crystal & case & method & remark & binding energy offset of the ruthenium 3d5/2 photoemission peak from the substrate's own peak [eV] \\
\hline
clean RuAl(110) surface & surface Ru atom (bonded to 6 Al and 4 Ru, and to F of the adsorbate; 0.1 Å above the adsorbate-free surface's top heavy atom; one of 3 alike) beside reacted WF6 (split into F4W (on Al and Ru) and 2 × F (on Al and Ru)), areal coverage of 1.00 per square nanometer & RPBE ΔSCF on r²SCAN+rVV10 geometries & its lab check passed, but had no case like this; other products may be lower & -0.05 \\